According to PET-OMat-S+D3(BJ) (machine-learned potential), $\mathrm{V_{Br}}$ (q = 0) in cubic ordered KBr$_{0.75}$Cl$_{0.25}$ in Im$\bar{3}$m (supercell size: 32 atoms, reference: pure elements) has a formation enthalpy of 4.00 eV.
At the DFT-r2SCAN level, orthorhombic Ta$_2$MgO$_6$ in Amm2 (remark: doubtful) shows an electron effective mass of 1.55 m₀.
At the DFT-PBEsol level, a (100)-oriented tetragonal MgLiAs surface in P4/nmm (d$_{slab}$ = 5.9 Å) shows a γ$_{surf}$ of 0.98 J m⁻².
At the HSE06@PBE level, 3C-SiC in F-43m shows a theoretical bandgap energy of 2.25 eV. As measured, it has a band gap of 2.3 eV (3C, indirect).
According to DFT-PBE, Ni substituting for Rh in RhCuAl4 in I422 (1 in 4) has an electronic DOS in a window of about ±0.4 eV centered on the Fermi energy of 0.395 states/eV per atom.
According to LAK, $\mathrm{Zr_{V}}$ in trigonal VTaC in P$\bar{3}$m1 (sublattice concentration 1/8) (remark: doubtful: it includes the strain energy of another functional's geometry) has a substitutional energy of 0.34 eV.
According to r²SCAN+rVV10, an atomically thin sheet of orthorhombic ordered GeSe$_{0.5}$Te$_{0.5}$ in Pmc2$_1$ (1 ML) (remark: doubtful) has an E$_{vac}$ − E$_{VBM}$ of 4.43 eV.
According to PET-OMat-S (machine-learned potential), a (010)-oriented orthorhombic AlCuNi surface in Imm2 (d$_{slab}$ = 8.3 Å) has a γ$_{surf}$ of 1.90 J m⁻².